First-principles data

Sr2MgNSb (P4/mmm) by r2SCAN meta-GGA → density ρ 4.591 g cm⁻³, average distance from each atom to its closest neighbor 2.606 angstrom, average distance d_avg from Sr to the 2 nearest atoms 2.652 angstrom, average distance d_avg from Mg to the 2 nearest atoms 2.155 angstrom
TiP2O6F2 (P-3m1), -1.5% biaxial strain in the (0001) plane by rVV10 → softest optical mode frequency at q = 0 (negative if unstable) -102.9 cm-1
hexagonal CsNaTe (P-6m2, no. 187) by AM05 → directional harmonic mean hole mass ⟨1/mh*⟩⁻¹ 0.712 m₀
monoclinic CdBeSe2 (Cm, no. 8) by mBEEF → directional harmonic mean hole mass ⟨1/mh*⟩⁻¹ 0.416 m₀